| compound | space group | case | theory | result |
|---|---|---|---|---|
| Ba2TiZrO6 | P4/mmm, No. 123 | +2% uniaxial strain along [100] | DFT-r2SCAN | average electron effective mass 0.68 m_0 |
| Ge3Si3N8 | R3, No. 146 | - | DFT (LDA) | computed VBM–CBM gap 2.98 eV |